Calculated properties

crystal, symmetry, functional, remark, result
AgCu4CoSn2, Pmm2, r²SCAN, "doubtful: the cells may be in different spin or electronic states, so their differences needn't come from the stated change", volume 14.8 Å³/atom
Cu3Au-type HfPt3, -, OFR2, -, density of states within about 0.2 eV of the Fermi level 0.064 states/eV per atom